Computed values

Q: What does SOGGA give for Sr incorporated on the Ba sublattice (Sr(Ba)) in Ba2CdWO6 (space group No. 87) (substitution level 1/6)?
A: The calculated maximum gap around the Fermi energy is 3.253 eV and the calculated energy gap between occupied and unoccupied states is 3.253 eV.

Q: What does vdW-DF3-opt1 give for the (110) surface of Mg2CdN2 (space group I4/mmm) (8.8 Å film)?
A: The E_vac − E_VBM is 4.39 eV.

Q: What does DFT (LDA) give for HfCrS2Te2 (space group P2/m)?
A: The magnetic moment is 0.41 Bohr magnetons per atom.

Task: estimate the SCAN+rVV10 result for δ′-dititanium nitride.
Answer: D(E) averaged from about 0.4 eV below to about 0.4 eV above E_F 0.451 states/eV per atom

Q: What does HSE12s give for the (10-10) surface plane of ScPd6Sn2 (space group No. 189) (19.4 Å thick)?
A: The calculated band gap is 0.00 eV.

Q: What does hybrid DFT (HSE06) give for the (11-20) surface of Ti2Ta2Ru3Cu (space group R3m) (6.6 Å film)?
A: The D(E) averaged from about 0.2 eV below to about 0.2 eV above E_F is 0.616 states/eV per atom.

Task: estimate the rev-vdW-DF2 result for a 2D sheet of HfTaNb2S8 (space group No. 12) (1-layer).
Answer: WF 5.64 eV

Task: estimate the DFT (r2SCAN) result for the (101) surface plane of Sc2Sb (space group No. 129) (14.7 Å thick).
Answer: D(E) averaged from about 0.2 eV below to about 0.2 eV above E_F 1.148 states/eV per atom

Task: estimate the PET-OMat-S (machine-learned potential) result for a neutral vacancy on the Pt sublattice (V(Pt)) (site 3 of 4) in FePt9Ga2 (space group No. 123) (48-atom supercell, referenced to the pure elements) (remark: not the ground state).
Answer: formation enthalpy 0.99 eV

Q: What does hybrid DFT (HSE06) give for HfNbInC (space group No. 164)?
A: The D(E) averaged from about 0.2 eV below to about 0.2 eV above E_F is 0.197 states/eV per atom.

Task: estimate the HSE03 result for P incorporated on the S sublattice (P(S)) (site 3 of 3) in TaMo3S6Se2 (space group No. 187) (substitution level 1/18).
Answer: D(E) averaged from about 0.4 eV below to about 0.4 eV above E_F 0.241 states/eV per atom

Task: estimate the DFT (r2SCAN) result for I incorporated on the S sublattice (I(S)) (site 1 of 2) in a sheet of Pt3TeS4Se (substitution level 1/16).
Answer: unit cell dimension a 6.312 Å, thickness between the outermost atoms 3.453 Å, average bond length at the dopant site (3 nearest neighbors) 2.818 Å and change in the in-plane area per atom 0.566 %

Q: What does MS1 give for the (010) surface of Fe2Co2Al7 (space group C2/m) (7.4 Å film)?
A: The calculated band gap is 0.00 eV.

Task: estimate the hybrid DFT (HSE06) result for the (110) surface plane of CaLaInGa (space group No. 216) (8.0 Å thick) (remark: doubtful: it includes the strain energy of another functional's geometry).
Answer: surface energy per unit area 0.72 J/m²

Task: estimate the hybrid DFT (HSE06) result for Zn4SiGe3O12 (space group No. 8).
Answer: calculated band gap 4.67 eV

Task: estimate the hybrid DFT (HSE06) result for a neutral As vacancy in Sc5As3 (space group P63/mcm) (32-atom cell).
Answer: D(E) averaged from about 0.4 eV below to about 0.4 eV above E_F 0.630 states/eV per atom